First-principles data

| formula | space group | case | method | mean outward displacement of first-shell atoms from the defect site [Å] | maximum displacement of a host atom from its unrelaxed position [Å] |
|---|---|---|---|---|---|
| ScHfPt4In2 | P-6m2, hexagonal | neutral missing Hf atom (V_Hf), simulation box of 32 atoms | DFT (r2SCAN) | 0.096 | 0.194 |
| InGa2Al5N8 | P-4m2 | neutral Ga-on-Al antisite (site 2 of 2), 32-atom cell | hybrid DFT (HSE06) | 0.049 | 0.049 |
| Hf2TaSnS8 | P3m1, trigonal | neutral Sn on the Hf site (Sn_Hf) (site 1 of 2), simulation box of 48 atoms | r2SCAN+D3(BJ) | 0.026 | 0.032 |
| TaWSi4 | C2/m, monoclinic | neutral missing Ta atom (V_Ta), simulation box of 36 atoms | DFT (r2SCAN) | -0.064 | 0.138 |
| TaMo4Si3 | C2/c | neutral Mo-on-Si antisite (next to 8 Mo and 2 Si), 32-atom cell | DFT (r2SCAN) | 0.047 | 0.062 |
| Sc4TiAs5 | I4/m, tetragonal | neutral missing As atom (V_As) (next to 4 Sc and 2 Ti), simulation box of 40 atoms | DFT (r2SCAN) | 0.105 | 0.215 |
| Ag4Cu3 | R-3m, rhombohedral | neutral Ag on the Cu site (Ag_Cu) (next to 12 Cu), simulation box of 28 atoms | DFT (r2SCAN) | 0.059 | 0.124 |
| BaAl2Ti2O8 | P-3, trigonal | neutral missing Ti atom (V_Ti), simulation box of 26 atoms | DFT (r2SCAN) | 0.202 | 0.265 |
| YPd3Al2 | P63/mmc, hexagonal | neutral missing Pd atom (V_Pd) (4-fold site), simulation box of 36 atoms | DFT (r2SCAN) | -0.028 | 0.244 |
| ordered WS0.25Te1.75 | Cm, monoclinic | neutral missing W atom (V_W) (site 2 of 4), simulation box of 24 atoms | r2SCAN+rVV10 | -0.058 | 0.413 |
| CaCuZnAl | R3m, rhombohedral | neutral missing Ca atom (V_Ca), simulation box of 32 atoms | DFT (r2SCAN) | -0.027 | 0.676 |
| Hf3ZrCN3 | Pm-3m | neutral C vacancy, 32-atom cell | DFT (r2SCAN) | 0.060 | 0.060 |
| Mg3Sc2SiO8 | Cm, monoclinic | neutral Mg on the Sc site (Mg_Sc) (site 1 of 2), simulation box of 28 atoms | hybrid DFT (HSE06) | 0.053 | 0.332 |
| Nb2WMoSe8 | P-6m2 | neutral W-on-Se antisite (site 3 of 4), 36-atom cell | r2SCAN+D3(BJ) | -0.085 | 0.106 |
| Co6AlSi | P4/mmm, tetragonal | neutral missing Co atom (V_Co) (next to 8 Co and 4 Si), simulation box of 32 atoms | DFT-PBEsol | -0.039 | 0.075 |
| Nb2MoVS8 | Pmm2 | neutral Mo-on-Nb antisite (site 1 of 2), 24-atom cell | r2SCAN+D3(BJ) | -0.037 | 0.041 |
| Y5Sc3Sb8 | R-3m, rhombohedral | neutral missing Sb atom (V_Sb) (next to 2 Sc and 4 Y), simulation box of 32 atoms | DFT (r2SCAN) | 0.029 | 0.110 |
| Pt2SSe2Te | Pm, monoclinic | neutral missing Se atom (V_Se) (site 1 of 4), simulation box of 24 atoms | r2SCAN+D3(BJ) | 0.012 | 0.086 |
| Ru3CoAl4 | P4/mmm, tetragonal | neutral missing Ru atom (V_Ru) (8-fold site), simulation box of 32 atoms | DFT (r2SCAN) | -0.009 | 0.026 |
| ScRhPt2 | P4/mmm, tetragonal | neutral missing Sc atom (V_Sc), simulation box of 32 atoms | DFT (r2SCAN) | -0.057 | 0.066 |
| Na3Sr2CaSb2Bi | Amm2, orthorhombic | neutral missing Na atom (V_Na) (site 2 of 2), simulation box of 36 atoms | DFT (r2SCAN) | -0.058 | 0.252 |
| lutetium titanate (Lu2Ti2O7) | C2/m, monoclinic | neutral missing Ti atom (V_Ti), simulation box of 33 atoms | hybrid DFT (HSE06) | 0.189 | 0.406 |
| HgZn2S3 | Pmm2, orthorhombic | neutral missing Zn atom (V_Zn) (site 1 of 3), simulation box of 48 atoms | DFT (r2SCAN) | -0.114 | 0.149 |
| Sc3NbPd12 | P4/mmm, tetragonal | neutral Pd on the Sc site (Pd_Sc) (site 1 of 2), simulation box of 32 atoms | DFT (r2SCAN) | -0.006 | 0.034 |